Simulation summary

Q: What does r²SCAN give for a (110) slab of CsCl-type YCu (film thickness 14.7 Å) (remark: doubtful: it includes the strain energy of another functional's geometry)?
A: The surface energy is 1.17 J m⁻².

Q: What does EAM (force field) give for a (110) slab of Ta2W2Mo [I4mm] (film thickness 6.8 Å)?
A: The surface energy is 2.22 J m⁻².

Q: What does GGA-PBEsol give for a (100) slab of Co2NiSi6 [Immm] (film thickness 7.5 Å)?
A: The surface energy is 1.87 J m⁻².

Task: estimate the PBE+D4 result for a (100) slab of MgSiO3 [C2/m] (film thickness 18.8 Å) (remark: doubtful: it includes the strain energy of another functional's geometry).
Answer: surface energy 0.35 J m⁻²

Q: What does PET-MAD-S 1.6 (machine-learned potential) give for a (010) slab of Si4CGe3 [Cm] (film thickness 9.2 Å)?
A: The surface energy is 1.04 J m⁻².

Task: estimate the GGA-PBE result for the (11-20) surface of InAlN2 [R3m] (6.7 Å film).
Answer: surface energy 1.37 J m⁻²

Task: estimate the AM05 result for a (111) slab of alpha-Cr (film thickness 4.9 Å) (remark: doubtful: it includes the strain energy of another functional's geometry).
Answer: surface energy 4.09 J m⁻²
As measured, Cr (bcc, Im-3m) has a mean surface energy of 2.2 J/m².

Task: estimate the PET-OMat-S (machine-learned potential) result for a (11-20) slab of GaAl3N4 [P3m1] (film thickness 7.8 Å).
Answer: surface energy 2.10 J m⁻²

Task: estimate the GGA-PBE result for the (100) surface of Mg3ZnO4 [I4/mmm] (10.7 Å film).
Answer: surface energy 0.81 J m⁻²

Task: estimate the PET-OMat-S (machine-learned potential) result for the (010) surface of Nb2O5 [Pmmn] (6.4 Å film).
Answer: surface energy 0.61 J m⁻²

Q: What does GGA-PBE give for a (10-10) slab of VNbC2 [R-3m] (film thickness 4.4 Å)?
A: The surface energy is 3.34 J m⁻².

Q: What does MACE-MPA-0 (machine-learned potential) give for a (001) slab of strontianite (SrCO3) (film thickness 8.5 Å)?
A: The surface energy is 0.75 J m⁻².

Q: What does GGA-PBEsol give for a (010) slab of NbW2Mo [Imm2] (film thickness 4.5 Å) (remark: doubtful: it includes the strain energy of another functional's geometry)?
A: The surface energy is 3.12 J m⁻².

Task: estimate the DFT-LDA result for the (001) surface of MgGeO3 [C2/m] (5.9 Å film) (remark: doubtful: it includes the strain energy of another functional's geometry).
Answer: surface energy 1.13 J m⁻²

Q: What does MACE-MPA-0 (machine-learned potential) give for the (100) surface of Mn2CoNiP2 [Pmn21] (3.4 Å film)?
A: The surface energy is 1.84 J m⁻².

Q: What does r²SCAN give for a (110) slab of B2 TiRu [Pm-3m] (film thickness 6.5 Å) (remark: doubtful: it includes the strain energy of another functional's geometry)?
A: The surface energy is 2.82 J m⁻².

Q: What does MACE-MPA-0 (machine-learned potential) give for a (110) slab of PdIn [Pm-3m] (film thickness 13.8 Å)?
A: The surface energy is 0.66 J m⁻².

Q: What does PET-OMat-S (machine-learned potential) give for a (10-11) slab of trigonal Te (film thickness 5.3 Å)?
A: The surface energy is 0.25 J m⁻².

Task: estimate the PET-MAD-S 1.6+D3(BJ) (machine-learned potential) result for a (110) slab of zincblende BeS [F-43m] (film thickness 5.2 Å).
Answer: surface energy 0.91 J m⁻²

Task: estimate the MACE-MPA-0 (machine-learned potential) result for the (11-20) surface of Ga5P3As2 [R3m] (7.8 Å film).
Answer: surface energy 0.64 J m⁻²

Task: estimate the SevenNet-0 (machine-learned potential) result for the (010) surface of ZrTiO4 [P2/c] (11.0 Å film).
Answer: surface energy 1.45 J m⁻²

Task: estimate the SevenNet-0 (machine-learned potential) result for a (11-20) slab of HfZrCN [R3m] (film thickness 9.7 Å).
Answer: surface energy 2.53 J m⁻²

Task: estimate the DFT-LDA result for a (10-11) slab of NiAl4 [R-3m] (film thickness 4.9 Å) (remark: doubtful: it includes the strain energy of another functional's geometry).
Answer: surface energy 1.28 J m⁻²

Q: What does PET-MAD-S 1.6 (machine-learned potential) give for a (010) slab of GeSiO4 [Cmmm] (film thickness 9.2 Å)?
A: The surface energy is 1.33 J m⁻².

Task: estimate the r²SCAN result for the (010) surface of Th2SiGe [Pmc21] (5.9 Å film).
Answer: surface energy 1.45 J m⁻²

Q: What does DFT-LDA give for a (11-20) slab of Ga2PAs [R3m] (film thickness 7.8 Å)?
A: The surface energy is 0.86 J m⁻².

Q: What does WC give for a (001) slab of tetragonal WSi2 [I4/mmm] (film thickness 15.7 Å) (remark: doubtful: it includes the strain energy of another functional's geometry)?
A: The surface energy is 2.74 J m⁻².

Q: What does GGA-PBE give for a (101) slab of collapsed tetragonal CaFe2As2 (film thickness 3.7 Å) (remark: doubtful: it includes the strain energy of another functional's geometry)?
A: The surface energy is 1.37 J m⁻².

Q: What does GGA-PBEsol give for a (010) slab of FeB-type TiSi [Pnma] (film thickness 3.6 Å)?
A: The surface energy is 2.22 J m⁻².

Task: estimate the GGA-PBEsol result for a (0001) slab of LiZn3 [P6_3/mmc] (film thickness 6.4 Å).
Answer: surface energy 0.98 J m⁻²

Q: What does CHGNet 0.3.0 (machine-learned potential) give for the (110) surface of rock-salt SnSe [Fm-3m] (4.2 Å film)?
A: The surface energy is 0.10 J m⁻².

Q: What does GGA-PBEsol give for the (110) surface of WCoCuAl [P4mm] (3.9 Å film)?
A: The surface energy is 2.19 J m⁻².